Compound & Symmetry & Case & Method & Bader charge [e] & Shortest Si-Pt distance [Å] \\
\hline
Pt2Si & I4/mmm & (110) surface, 16.7 Å slab, with a stepped cut in a cell of 5.58 × 5.96 Å, for the Si atom 2.36 Å below the outermost atom & r2SCAN meta-GGA & 1.62 & 2.433 \\